O2 on 3/4 ML O/Ir(111); BEEF-vdW (VASP); O2 dissociation barrier 0.97 eV; O2 dissociative adsorption energy -0.0658 eV; work function before O2 arrives 6.74 eV
Σ5(310) tungsten grain boundary with carbon segregated to interstitial site 3 in a 3-fold supercell; PET-MAD (a learned potential); segregation energy per defect -2.77 eV; excess volume 0.367 Å
AlH insertion step at the H3Si–OCH3 bond; OrbMol (a learned potential, on PBE0 structures); binding energy of the complex 44.42 kJ/mol; insertion barrier 26.71 kJ/mol; reaction energy -148.38 kJ/mol
selenium dopant replacing silicon at film site 10, next to 7 Ni and 2 Si atoms, in sample 3 of an amorphous Ni0.50Si0.50 contact to silicon; r2SCAN (VASP, relaxed); segregation energy from the bulk -0.198 eV; shift of the electron barrier -0.0849 eV; volume added by the dopant 8.22 Å³
B_Si at the a-Ti0.50Si0.50/Si contact (plane 3, site 1, 4 Si neighbours, sample 23); HSE06+SOC; segregation energy from the bulk -0.786 eV; shift of the electron barrier 0.500 eV
SiH(NH2) insertion step at the H3Si–PH2 bond; CCSD(T) at the basis limit; binding energy of the complex 14.91 kJ/mol; insertion barrier 44.65 kJ/mol; reaction energy -151.45 kJ/mol
Sn dopant occupying Si site 3 in plane 1 of an amorphous Ti0.50Si0.50 contact to Si (4 Ti and 2 Si nearest neighbors, sample 7); r2SCAN (VASP, relaxed); segregation energy from the bulk -0.115 eV; shift of the electron barrier -0.0167 eV; volume added by the dopant 5.91 Å³
a Σ17(410) grain boundary in Cu with O in hole 1 and O in hole 2; PET-MAD (a learned potential, grain ang: 16, relaxed ang: 12); segregation energy per defect -1.15 eV; boundary energy -0.442 J/m²; excess volume 0.783 Å
Σ3(112) molybdenum boundary with O inserted in cavity 3 and its tight-site atom replaced by O; PET-MAD (a learned potential); segregation energy per defect -2.06 eV; boundary energy -4.84 J/m²; excess volume 1.07 Å
atom of arsenic inserted among 2 Ti, 2 Ge and 3 Si neighbours in a void of the amorphous Ti0.50(Si,Ge)0.50 contact film on Si0.5Ge0.5 (sample no. 5, site no. 2); HSE06+SOC; segregation energy from the bulk -1.43 eV; shift of the electron barrier 0.0674 eV
In for Si in plane 4 (site 4, with 4 Si as neighbours) at a contact of amorphous Mo0.33Si0.67 on Si, sample 4; r2SCAN (VASP, relaxed, spin orbit: False); segregation energy from the bulk -0.297 eV; shift of the electron barrier 0.389 eV; volume added by the dopant 6.05 Å³
Li diffusion in amorphous SiO2 via the O–Si⁴⁺–N_O pathway (model E, site 20, ∠Si–O–Si = 120°, 127°); HSE; energy change in the hop -0.587 eV; migration barrier 0.316 eV